Computed values

Within ωB97M(2) with measured sublimation enthalpies, the reaction Ru(Me-amd)2(CO)2(g) + Si2H6(g) → Ru(s) + 2 SiH3N(C(CH3)(NCH3))(CH3)(g) + 2 CO(g) (Me-amd: N,N'-dimethylacetamidinate) (remark: the same calculation in ωB97M-V missed its lab check) is found to have a reaction enthalpy at 298 K of 0.14 eV.
Within ωB97M(2) with measured sublimation enthalpies, the reaction MoO2Br2(g) + 3/8 (CH3)2NNH2(g) → Mo(s) + 3/4 CO2(g) + 3/8 N2(g) + 2 HBr(g) + 1/2 H2O(g) (remark: the same calculation in ωB97M-V missed its lab check) is found to have a reaction enthalpy at 298 K of 0.41 eV.